First-principles data

a-InGaZnO4 model prepared by cooling at 270 K/ps, Zn atom (neighbours O at 1.89, 1.90, 1.95 and 2.27 Å; nearest metal Zn at 2.97 Å; 2.9 Å from the defect) at interstitial H (charge +1; as a hydroxyl; nearest metals Ga at 2.4 Å, Zn at 2.5 Å, Zn at 2.6 Å, In at 2.9 Å and Zn at 2.9 Å) / r2SCAN meta-GGA (remark: such values missed their lab check; a learned potential made the glass; includes a lasting rearrangement of the glass) / ⁶⁷Zn quadrupole coupling constant (C_Q): 40.5 MHz / η_Q: 0.39